Simulation summary

| Compound | System | Functional | Remark | Optical effective mass of holes m*_opt [m₀] | Bare plasma energy [eV] |
|---|---|---|---|---|---|
| Ge-substituted BAs (F-43m, As-site dopant fraction 6.25%, dopant concentration 2.3×10²¹ cm⁻³) | non-SOC calculation, ordered array of neutral impurities, host at its undoped r2SCAN lattice constants | HSE06 on r2SCAN geometries | this method missed its lab check | 0.377 | 2.89 |
| Sn-substituted InAs (F-43m, As-site dopant fraction 6.25%, dopant concentration 1.1×10²¹ cm⁻³) | periodic impurity array (q = 0), undoped r2SCAN+rVV10 latt. params., w/o SOC | TASK on r2SCAN geometries | the same calculation in HSE06 missed its lab check; the mass is rough, as the band is strongly mixed | 0.470 | 1.81 |